Calculated properties

1. diamond cubic Si (Fd-3m), interstitial Cr, charge +1, spin 5/2, about Td symmetry, nucleus: Cr with 10 Si at 2.47 to 2.76 Å, part of the defect and with the most spin: r²SCAN on HSE06 geometries spin density integrated over the atom's Voronoi cell 3.732 electrons
2. monoclinic HfO2 (P21/c, No. 14), vacancy-F pair (V_O–F_O), charge -2, spin 1/2, on the O site with 4 Hf at a mean 2.20 Å and the O site with 3 Hf at a mean 2.08 Å, about C1 symmetry, nucleus: Hf with 6 O at 2.06 to 2.27 Å, 3.3 Å from the atom with the most spin: r²SCAN on HSE06 geometries spin density integrated over the atom's Voronoi cell 0.075 electrons